Simulation summary

asymmetric Σ3 [11̄0] tilt grain boundary with (771)/(113) boundary planes in fcc Ir; LAK + Landauer transport (remark: the same calculation in r2SCAN missed its lab check); specific resistance: 0.327 fΩ m²; mean electron reflection probability (incident from the (771) grain): 39.0 %; mean electron reflection probability (incident from the (113) grain): 39.8 %; Landauer conductance per area: 1.204 ×10¹⁵ S/m²
twin boundary on (431) in C11b MoSi₂; LAK + Landauer transport (remark: the same calculation in r2SCAN missed its lab check on pure metals' clean boundaries; sensitive to the cell, as the crystal has few channels); specific resistance: 16.4 fΩ m²; mean electron reflection probability: 63.3 %; Landauer conductance per area: 0.03852 ×10¹⁵ S/m²
bcc Mo(110) / P63/mmc Al3Ir(11-20) junction, listed from the bottom up, matched at 9:1 surface cells, strained by up to 2.8%, close-packed rows parallel; LAK + Landauer transport (remark: the same calculation in r2SCAN missed its lab check on sharp joins of pure metals; an idealized interface); specific resistance: 6.78 fΩ m²; mean electron reflection probability (incident from the lower Mo): 90.6 %; mean electron reflection probability (incident from the upper Al3Ir): 58.8 %; Landauer conductance per area: 0.1101 ×10¹⁵ S/m²
the bcc Mo(110) / CsCl-type IrAl(110) junction, listed from the bottom up, matched at 4:2 surface cells, strained by up to 2.6%, close-packed rows parallel; PBEsol + SOC + Landauer transport (remark: the same calculation in r2SCAN missed its lab check on sharp joins of pure metals; an idealized interface); specific resistance: 7.07 fΩ m²; mean electron reflection probability (incident from the lower Mo): 91.2 %; mean electron reflection probability (incident from the upper IrAl): 63.8 %; Landauer conductance per area: 0.1097 ×10¹⁵ S/m²
(314̄3) twin grain boundary in hcp osmium; PBEsol + SOC + Landauer transport (remark: the same calculation in r2SCAN missed its lab check); specific resistance: 0.966 fΩ m²; mean electron reflection probability: 54.8 %; Landauer conductance per area: 0.5672 ×10¹⁵ S/m²
hcp Ru(0001) / 7.2 O atoms per nm² / CsCl-type RuAl(110) junction, listed from the bottom up, matched at 15:8 surface cells, strained by up to 2%, close-packed rows parallel; LDA + Landauer transport (remark: the same calculation in r2SCAN missed its lab check on sharp joins of pure metals; an idealized interface; its magnetic state is unsure; a lower structure may exist); specific resistance: 1.60 fΩ m²; mean electron reflection probability (incident from the lower Ru): 73.4 %; mean electron reflection probability (incident from the upper RuAl): 67.5 %; Landauer conductance per area: 0.4416 ×10¹⁵ S/m²
bcc Ta(110)–hcp Ru(0001) contact, listed from the bottom up, matched at 9:11 surface cells, strained by up to 0.1%, each crystal's close-packed rows turned from the last one's by 5°; r2SCAN + Landauer transport (remark: this method missed its lab check; an idealized interface); specific resistance: 0.757 fΩ m²; mean electron reflection probability (incident from the lower Ta): 56.6 %; mean electron reflection probability (incident from the upper Ru): 56.0 %; Landauer conductance per area: 0.7433 ×10¹⁵ S/m²
asymmetric 51.7° grain boundary (6 -8 5)/(2 0 -1) (Σ25) in CsCl-type NiAl; LAK + Landauer transport (remark: the same calculation in r2SCAN missed its lab check on pure metals' clean boundaries; may depend on the cell's size; a form of nearly equal energy has another resistance); specific resistance: 0.727 fΩ m²; mean electron reflection probability (incident from the (6 -8 5) grain): 44.4 %; mean electron reflection probability (incident from the (2 0 -1) grain): 41.5 %; Landauer conductance per area: 0.5911 ×10¹⁵ S/m²
the asymmetric 19° grain boundary (5 2 -7 -16)/(1 5 -6 -17) in hcp Ru; r2SCAN + Landauer transport (remark: this method missed its lab check; may not be converged); specific resistance: 0.516 fΩ m²; mean electron reflection probability (incident from the (5 2 -7 -16) grain): 47.4 %; mean electron reflection probability (incident from the (1 5 -6 -17) grain): 47.8 %; Landauer conductance per area: 0.9228 ×10¹⁵ S/m²
fcc-Au GB Σ17(334) (symmetric tilt about [11̄0]); PBEsol + Landauer transport (remark: the same calculation in r2SCAN missed its lab check; a lower structure may exist; may depend on the cell's size; the boundary changed form in its last relaxation); specific resistance: 0.200 fΩ m²; mean electron reflection probability: 14.5 %; Landauer conductance per area: 0.7221 ×10¹⁵ S/m²
(10-11)[1-210] symmetric tilt grain boundary in AlB2-type TiB2; PBEsol + Landauer transport (remark: the same calculation in r2SCAN missed its lab check on pure metals' clean boundaries); specific resistance: 1.81 fΩ m²; mean electron reflection probability: 37.1 %; Landauer conductance per area: 0.2055 ×10¹⁵ S/m²
[001] symmetric tilt Σ13(320) boundary of fcc Al; PBEsol + Landauer transport (remark: the same calculation in r2SCAN missed its lab check); specific resistance: 0.360 fΩ m²; mean electron reflection probability: 34.6 %; Landauer conductance per area: 0.9609 ×10¹⁵ S/m²
the Σ17 (223)[1-10] symmetric tilt grain boundary in fluorite CoSi2; PBEsol + Landauer transport (remark: the same calculation in r2SCAN missed its lab check on pure metals' clean boundaries; may include another fault beside the boundary; a lower structure may exist; may depend on the cell's size; the boundary is a wide layer); specific resistance: 2.60 fΩ m²; mean electron reflection probability: 68.2 %; Landauer conductance per area: 0.2625 ×10¹⁵ S/m²
bcc tungsten (110) junction containing 12.3 silicon atoms per square nanometre at the interface, listed from the bottom up, close-packed rows parallel; r2SCAN + Landauer transport (remark: this method missed its lab check on sharp joins of pure metals; an idealized interface); specific resistance: 1.76 fΩ m²; mean electron reflection probability: 58.5 %; Landauer conductance per area: 0.3323 ×10¹⁵ S/m²
fcc-Rh(111)/B/fcc-Rh(111) with an interfacial B areal density of 7.1 nm⁻², listed from the bottom up, close-packed rows parallel, the two leads twinned; LAK + Landauer transport (remark: the same calculation in r2SCAN missed its lab check on sharp joins of pure metals; an idealized interface); specific resistance: 0.639 fΩ m²; mean electron reflection probability: 58.6 %; Landauer conductance per area: 0.9174 ×10¹⁵ S/m²
the Σ49 (9-14)[11-2] symmetric tilt grain boundary in fcc Cu; PBEsol + Landauer transport (remark: the same calculation in r2SCAN missed its lab check); specific resistance: 0.151 fΩ m²; mean electron reflection probability: 14.8 %; Landauer conductance per area: 0.9822 ×10¹⁵ S/m²
the bcc W(110) / 3 atomic planes of N-terminated rock-salt TiN(111) / fcc Cu(111) junction, listed from the bottom up, matched at 10:9:12 surface cells, strained by up to 2.2%, each crystal's close-packed rows turned from the last one's by 0° then 29°; PBEsol + SOC + Landauer transport (remark: the same calculation in r2SCAN missed its lab check on sharp joins of pure metals; an idealized interface); specific resistance: 6.27 fΩ m²; mean electron reflection probability (incident from the lower W): 82.7 %; mean electron reflection probability (incident from the upper Cu): 87.8 %; Landauer conductance per area: 0.1360 ×10¹⁵ S/m²
the hcp Ru(0001) / 1 atomic plane of rock-salt TiN(001) / hcp Ru(0001) junction, listed from the bottom up, matched at 16:11:16 surface cells, strained by up to 2.1%, each crystal's close-packed rows turned from the last one's by 4° then 4°; r2SCAN + Landauer transport (remark: this method missed its lab check on sharp joins of pure metals; an idealized interface; a layer is distorted or partly rebuilt; a lower structure may exist); specific resistance: 1.41 fΩ m²; mean electron reflection probability: 70.4 %; Landauer conductance per area: 0.5006 ×10¹⁵ S/m²
Σ33 (225)[1-10] symmetric tilt grain boundary in rock-salt TiN; r2SCAN + Landauer transport (remark: this method missed its lab check on pure metals' clean boundaries); specific resistance: 1.87 fΩ m²; mean electron reflection probability: 70.1 %; Landauer conductance per area: 0.3759 ×10¹⁵ S/m²
bcc Mo(110) / Y-terminated CrB-type YSi(010) junction, listed from the bottom up, matched at 14:6 surface cells, strained by up to 1.2%, each crystal's close-packed rows turned from the last one's by 6°; PBEsol + Landauer transport (remark: the same calculation in r2SCAN missed its lab check on sharp joins of pure metals; an idealized interface); specific resistance: 3.60 fΩ m²; mean electron reflection probability (incident from the lower Mo): 85.4 %; mean electron reflection probability (incident from the upper YSi): 40.1 %; Landauer conductance per area: 0.1741 ×10¹⁵ S/m²
MnP-type NiSi(010) with 7 B/nm² at its interface with another MnP-type NiSi(010), listed from the bottom up, close-packed rows parallel; PBEsol + Landauer transport (remark: the same calculation in r2SCAN missed its lab check on sharp joins of pure metals; an idealized interface); specific resistance: 1.59 fΩ m²; mean electron reflection probability: 47.5 %; Landauer conductance per area: 0.2992 ×10¹⁵ S/m²
the asymmetric 54.0° grain boundary (-2 -11 8)/(-4 -1 2) (Σ63) in bcc Mo; r2SCAN + Landauer transport (remark: this method missed its lab check); specific resistance: 0.828 fΩ m²; mean electron reflection probability (incident from the (-2 -11 8) grain): 49.3 %; mean electron reflection probability (incident from the (-4 -1 2) grain): 50.2 %; Landauer conductance per area: 0.6016 ×10¹⁵ S/m²
fcc-Ir(111)/bcc-W(110)/fcc-Ir(111) double interface enclosing 4 atomic planes of W, listed from the bottom up, matched at 15:14:15 surface cells, strained by up to 1.8%, each crystal's close-packed rows turned from the last one's by 11° then 11°, the two leads aligned; PBEsol + Landauer transport (remark: the same calculation in r2SCAN missed its lab check on sharp joins of pure metals; an idealized interface); specific resistance: 1.95 fΩ m²; mean electron reflection probability: 78.8 %; Landauer conductance per area: 0.4036 ×10¹⁵ S/m²
bcc Mo(110) / 7.5 N atoms per nm² / CsCl-type NiAl(110) junction, listed from the bottom up, matched at 9:6 surface cells, strained by up to 2.5%, each crystal's close-packed rows turned from the last one's by 16°; r2SCAN + Landauer transport (remark: this method missed its lab check on sharp joins of pure metals; an idealized interface; a lower structure may exist); specific resistance: 1.56 fΩ m²; mean electron reflection probability (incident from the lower Mo): 63.8 %; mean electron reflection probability (incident from the upper NiAl): 61.8 %; Landauer conductance per area: 0.4031 ×10¹⁵ S/m²